Calculated properties

When orthorhombic LiIrB (space group Fddd) (structure optimized with r2SCAN, axes chosen so that c > b > a) is calculated with r2SCAN + spin-orbit coupling + Boltzmann transport with a constant mean free path (remark: the same calculation in r2SCAN missed its lab check), the ordinary R_H (B ∥ a, B → 0, 295 K) is 31.2 ×10⁻¹⁰ m³/C, the ordinary R_H at 295 K (H ∥ b, low-field limit, negative if electron-like) is 21.3 ×10⁻¹⁰ m³/C, the low-field ordinary Hall coefficient R_H at 295 K for B ∥ c is -23.2 ×10⁻¹⁰ m³/C and the direction-averaged ordinary low-field Hall coefficient R_H at 295 K (negative for electrons) is 9.75 ×10⁻¹⁰ m³/C.
We ran r2SCAN+rVV10 on Hf0.5Zr0.5O2:La,Si (antipolar Pbca, La = 6.25% of cations, Si = 3.12% of cations, compensating V_O = 1.56% of O sites) (cell and ions relaxed to zero stress, single Zr15Hf14La2SiO63 SQS cell) and found that its mean atomic charge of La from Bader analysis is 2.14 e, its mean atomic charge of Hf from Bader analysis is 2.72 e, its mean atomic charge of Zr from Bader analysis is 2.69 e, its mean atomic charge of Si from Bader analysis is 3.28 e and its mean atomic charge of O from Bader analysis is -1.36 e.
When gaseous AlH(SiMe3) (name: hydrido(trimethylsilyl)aluminium) is calculated with ωB97M-V//ωB97X-D3(BJ), the Al 3p weight in the hole orbital created by vertical ionization is 56 %, the Al 3s weight in the hole orbital created by vertical ionization is 15 %, the Si 3p weight in the hole orbital created by vertical ionization is 10 %, the H 1s weight in the hole orbital created by vertical ionization is 5 %, the C 2p weight in the hole orbital created by vertical ionization is 4 % and the hole-orbital weight outside the occupied free-atom shells (vertical ionization) is 7 %.
When an O atom (bonded to 3 In and 1 Zn; 3.47 Å from the defect) at interstitial H (charge -1; as H on metal; nearest metals In at 1.9 Å, In at 2.2 Å, In at 2.6 Å, In at 3.2 Å and In at 3.3 Å) in amorphous In-Ga-Zn oxide (In:Ga:Zn = 10:1:1) is calculated with LAK on r2SCAN geometries (remark: such values missed their lab check; a learned potential made the glass; usually not the lowest form at this charge), the ¹⁷O quadrupole coupling C_Q (eQV_zz/h) is 2.94 MHz.
We ran transition-state theory on HSE06-D3(BJ)//r2SCAN+rVV10 on the reaction C4H11Si* + H* → C4H10 + H2Si* at a full inhibitor layer of butylsilane (bound by SiH3(nBu) + H* → SiC4H11* + H2; 2.7 per nm²) on amorphous Al2O3 with 7.2×10¹⁴ OH/cm² (simulation cell cross-section 1.11 nm²) (remark: r2SCAN+rVV10 missed its lab check on layers' densities and losses; one patch of a glass that a learned potential made; the loss may only thin the layer; the slab has a lower form; with estimated vibrations) and found that its log10 of the site-normalised net rate (s⁻¹) at 150 °C, parallel reactions not considered is -8.1, its log10 of the site-normalised net rate (s⁻¹) at 250 °C, parallel reactions not considered is -4.1, its log10 of the site-normalised net rate (s⁻¹) at 350 °C, parallel reactions not considered is -1.4 and its log10 of the site-normalised net rate (s⁻¹) at 450 °C, parallel reactions not considered is 0.6.
When interstitial N paired with a substitutional B impurity at the Ga site (N_i–B_Ga) in wurtzite gallium nitride (charge +2, spin 1/2, about Cs symmetry, nucleus: N with 1 B at 1.47 Å and 3 Ga at 1.98 to 2.12 Å, 2.41 Å from the atom with the most spin) is calculated with r2SCAN on HSE06 geometries, the e²Qq/h (¹⁴N) is -1.17 MHz and the net spin within the atom's Voronoi cell is 0.026 electrons.
When a substitutional P impurity at the Si site paired with a substitutional F impurity at the O site (P_Si–F_O) in quartz (silica) (space group P3_221) (charge +1, spin 1/2, about C1 symmetry, nucleus: O with 1 P at 1.55 Å and 1 Si at 1.68 Å, 1.55 Å from the atom with the most spin) is calculated with DD-PBE0 on HSE06 geometries (remark: this charge is never the stable one), the isotropic hyperfine parameter a for ¹⁷O is -40.4 MHz, the anisotropic part b of the ¹⁷O hyperfine interaction (A∥ = a_iso + 2b) is -19.9 MHz, the ¹⁷O C_Q is -6.86 MHz and the net spin within the atom's Voronoi cell is 0.103 electrons.
We ran r2SCAN+rVV10 on a polar o-phase (Pca21) ZrO2 (011) film with 8 layers of metal ions and vacuum on both sides (polar c axis, 1 O replaced by 2 F apiece on each surface per 38 Å² cell, faces labeled by the as-cut polarization) (remark: not checked against measurements; the film left that phase as it relaxed, and what it became depends on the search; rough, as the bare film leaves this phase) and found that its formation energy of the F-substituted slab from the clean slab and HF with loss of H2O, per O replaced by 2 F (negative if favourable) is -2.262 eV.
When a single substitutional Ru impurity in the surface plane of Mo(110) is calculated with RPBE on rescaled rev-vdW-DF2 geometries (remark: the same calculation in rev-vdW-DF2 missed its lab check on pure metals), the energy to replace one molybdenum atom with ruthenium using the elemental solids as reservoirs is -0.04 eV and the energy change on moving the impurity to this site from an equivalent site 4.4 Å below the surface is -0.63 eV.
When the C–vacancy pair (V_Si–C_Si) in diamond cubic silicon (charge -2, C1 but nearly Cs symmetry, local vibrational mode: the highest of 2) is calculated with r2SCAN (remark: the ground state's spin is unsure), the harmonic isotope shift ν(¹³C) − ν(¹²C) for substitution of the defect C atom is -24.7 cm^-1.
We ran RPBE ΔSCF on r2SCAN+rVV10 geometries on a C atom (bonded to H and 2 C; C-C 1.38 to 1.48 Å) of intact adsorbed MgCp2 on p(2×2)-O/Ir(111) (0.25 ML, fcc hollow) (adsorption density 0.98 nm⁻²) (remark: its lab check passed, but had no case like this; partly dissociated, with a bond stretched by over 18%) and found that its BE(C 1s) relative to the Fermi edge with single-line experimental calibration is 283.73 eV.
When SrCu4As2 (space group R-3m) (r2SCAN structure) is calculated with r2SCAN, the Sharvin conductance per unit area through the (0001) plane is 0.197 ×10¹⁵ S/m², the Sharvin conductance per unit area through the (10-10) plane is 0.246 ×10¹⁵ S/m², the Sharvin conductance per unit area through the (11-20) plane is 0.239 ×10¹⁵ S/m² and the Sharvin conductance per unit area through the (10-11) plane is 0.250 ×10¹⁵ S/m².
When As on Rh's site at the coherent twin boundary on (111) in Rh (space group Fm-3m) is calculated with r2SCAN, the Bader charge of As at the site nearest the fault plane is 0.11 e, the nearest-neighbour distance of As at the site closest to the fault plane is 2.691 Å, the Bader charge of As far from the fault is 0.12 e, the distance between As and its closest neighboring atom, far from the fault is 2.685 Å and the relaxation volume far from the fault is 0.9 Å^3.
When PbTiO3 (perovskite) (-2% biaxially strained (001) film, P4mm structure, pseudo-cubic axes a ≤ b, single-domain fixed-strain response at 0 K) is calculated with LDA (remark: the same calculation in r2SCAN+rVV10 missed its lab check; the cell is polar, so this may be a frozen ferroelectric's response; r2SCAN+rVV10 missed a lab check of how strain shifts anatase's soft mode), the induced out-of-plane polarisation at a field of 1 MV/cm, in the softer sense is 2.65 μC/cm² and the out-of-plane energy storage density at 1 MV/cm (softer polarity) is 1.36 J/cm³.
We ran harmonic transition-state theory on r2SCAN+rVV10//rev-vdW-DF2 on CHCHC(ads) → CCHC(ads) + H(ads) on the Ru(0001) surface (remark: the same calculation in rev-vdW-DF2 missed its lab check on barriers) and found that its log10 of the forward rate constant in s⁻¹ at 200 °C is 7.5, its log10 of the forward rate constant in s⁻¹ at 300 °C is 8.5, its log10 of the forward rate constant in s⁻¹ at 400 °C is 9.2 and its log₁₀(k_−1/s⁻¹), reverse step, per site with θ = 1 for each reacting adsorbate, T = 300 °C is 8.0.
We ran r2SCAN-D4//ωB97X-D3(BJ) on the gas-phase dissociative ionization e⁻ + SnH3(OiPr) → SnH3 + OiPr⁺ (rearranged) + 2 e⁻ (remark: not checked against measurements) and found that its 0 K thermochemical limit for the reaction is 8.79 eV.
When an O atom (bonded to 2 In and 1 Ga at 1.86 to 2.19 Å) in amorphous In-Ga oxide (In:Ga = 2:1) (defect-free, quenched sample 2) is calculated with r2SCAN with semicore states (remark: such values missed their lab check; a learned potential made the glass), the ¹⁷O quadrupole coupling C_Q (eQV_zz/h) is 5.45 MHz.
We ran r2SCAN+rVV10//rev-vdW-DF2 on F atom transfer from adsorbed AlF3 to the Al-terminated Al3Ta(110) surface, leaving AlF2* (remark: this method puts whole depositions too far uphill) and found that its ΔE_r (each adsorbed species calculated separately) is 0.92 eV.
We ran harmonic transition-state theory on optB88-vdW//rev-vdW-DF2 on the elementary step CHCHO* + * → HCO* + CH* on W(110) (remark: the same calculation in rev-vdW-DF2 missed its lab check on barriers) and found that its log10 of the forward rate constant in s⁻¹ at 200 °C is 6.9, its log10 of the forward rate constant in s⁻¹ at 300 °C is 8.0, its log10 of the forward rate constant in s⁻¹ at 400 °C is 8.7 and its log₁₀(k_−1/s⁻¹), reverse step, per site with θ = 1 for each reacting adsorbate, T = 300 °C is -0.3.
When the gas-phase dissociative electron attachment e⁻ + Ti(OtBu) → Ti⁻ + OtBu is calculated with ωB97M-V//ωB97X-D3(BJ) (remark: not checked against measurements; unsure, as CCSD(T) disagrees; a ground state's spin is unsure), the 0 K thermochemical limit for the reaction is 3.93 eV.
We ran r2SCAN on an O atom (bonded to 2 In, 1 Ga and 1 Zn; 3.10 Å from the defect) at an O vacancy (charge 0; the missing O was bonded to 1 In, 1 Ga and 1 Zn; nearest metals Ga at 1.5 Å, Zn at 1.8 Å, In at 1.8 Å, In at 3.4 Å and Zn at 3.4 Å) in amorphous InGaZnO4 (cooled at 3 K/ps) (remark: such values missed their lab check; a learned potential made the glass) and found that its ¹⁷O quadrupole coupling C_Q (eQV_zz/h) is -2.78 MHz and its asymmetry η_Q of the quadrupole coupling tensor is 0.80.
We ran rev-vdW-DF2//r2SCAN+rVV10 on the etch step NF3(g) → 3 F (each on 1 Si) + N (on 1 N), with the surface's Si-N parted (NF3 breaking its N-F bond) on β-Si3N4(0001) (clean surface) (supercell cross-section 1.50 nm²) (remark: not checked against measurements; the surface is metastable, as it has a lower form) and found that its adsorption energy E_ads before reaction (negative = exothermic) is -0.48 eV and its ΔE_rxn from isolated reactants to product is -12.51 eV.
We ran HSE06 on r2SCAN geometries on an O atom (bonded to 3 In at 2.05 to 2.11 Å) in amorphous In2O3 (undefected host, quenched structure no. 1) (remark: such values missed their lab check; a learned potential made the glass) and found that its ¹⁷O quadrupole coupling C_Q (eQV_zz/h) is 4.65 MHz.
When the ionizing collision of an electron with a free CH2CHO molecule producing C2H3 + O⁺ + 2e (parent molecule: vinoxy radical) is calculated with CCSD(T)//ωB97X-D3(BJ) (remark: not checked against measurements), the 0 K thermochemical limit for the reaction is 18.87 eV.
We ran r2SCAN+rVV10 on SiH3(NiPr2) at the H-terminated 4H-SiC(0001) surface, one H atom per topmost Si (molecular adsorption, coverage 1.02 nm⁻²) and found that its Bader net charge on the adsorbed molecule or its fragments is -0.02 e and its ΔE_vac on adsorption is 0.39 eV.
We ran HSE06 on LuRuB2 (space group Pnma) (r2SCAN structure, axes b < a < c) and found that its Sharvin conductance per unit area through the (111) plane is 0.296 ×10¹⁵ S/m².
We ran r2SCAN on interstitial B paired with interstitial N in cubic copper (Cu) (space group Fm-3m) (supercell with 108 lattice sites) and found that its B–N interatomic distance (most energetically favourable geometry identified) is 1.37 Å.
When a substitutional Sb impurity (Sb_C) in diamond (carbon) (μ_tot(q = +1) = 0 μB, μ_tot(q = 0) = 1 μB) is calculated with r2SCAN + one-dimensional multiphonon theory with HSE06 coupling (remark: one charge would lose its carrier to a band; the carrier changes its orbital on the way; depends on the cell's size; near or past the s-wave limit, so it only shows fast capture; such values missed their lab check badly, and real capture can be far faster), the direct non-radiative multiphonon capture cross-section for electrons at 300 K, defect initially in charge state +1 is 1.1e-13 cm².
We ran scalar-relativistic MP2 on an isolated system of one neutral potassium atom and one neutral nickel atom (lowest-energy spin-unrestricted solution found) (remark: unlike r2SCAN's) and found that its difference between the numbers of majority- and minority-spin electrons at 0.4 Å is 3.
We ran r2SCAN + spin-orbit coupling + Boltzmann transport with a constant relaxation time on CdMo6Se8 (space group R-3) (r2SCAN structure) (remark: the same calculation in r2SCAN missed its lab check on Hall coefficients for a constant mean free path) and found that its ordinary R_H (B ∥ a, B → 0, 295 K) is 17.7 ×10⁻¹⁰ m³/C, its low-field ordinary Hall coefficient R_H at 295 K for B ∥ c is 20.0 ×10⁻¹⁰ m³/C and its direction-averaged ordinary low-field Hall coefficient R_H at 295 K (negative for electrons) is 18.5 ×10⁻¹⁰ m³/C.
We ran r2SCAN on a Ga atom (bonded to 4 O at 1.83 to 1.86 Å) (the 2nd highest in coupling of 3 such) in amorphous multicomponent oxide with In, Ga and Zn cations in a mole ratio of 2:2:1 (undefected host, quenched structure no. 8) (remark: such values missed their lab check; a learned potential made the glass) and found that its NQCC C_Q for Ga-71 is 6.3 MHz and its asymmetry η_Q of the quadrupole coupling tensor is 0.72.
We ran B3LYP-D4/C-PCM on the first transition state in the aqueous cleavage of the Ga-O bond of Ga(OH)2(H2O)-OSi(OH)3 (a cluster model of a silicate of Ga) by HF with H3O⁺ (3 further explicit waters, etchant at 1 mol/L, its parts already together, a path on which the metal first binds the new group; at this point: Ga-F forms and H transfer) and found that its internuclear distance of the scissile Ga–O bond to the leaving group is 1.816 Å, its imaginary-mode frequency ν_i (magnitude) is 52 cm^-1, its internuclear distance of the nascent Ga–F bond is 2.942 Å and its forming bond–leaving group bond angle is 78 deg.